AsLi<sub>2</sub>PSr<sub>2</sub> (Pmc2<sub>1</sub>) was studied in DFT (PBEsol) (remark: doubtful), where its average ε<sub>∞</sub> equals 8.786 and its polarization-averaged long-wavelength refractive index equals 2.964. Within r2SCAN meta-GGA, the (110) surface of Hf4CoAg (P4/mmm) (8.9 Å film) (remark: doubtful) is found to have a workfunction of 3.97 eV. Hf2CSi (P63/mmc) was studied in r2SCAN meta-GGA, where its electronic DOS in a window of about ±0.4 eV centered on the Fermi energy equals 0.330 states/eV per atom. Within r2SCAN meta-GGA, a sheet of ZrTi2SnSe8 (C2/m) (2 layers) (remark: doubtful: the cells may differ in a second way, such as a distortion that only some of them made, so their differences needn't come from the stated change) is found to have an electronic DOS in a window of about ±0.2 eV centered on the Fermi energy of 0.103 states/eV per atom.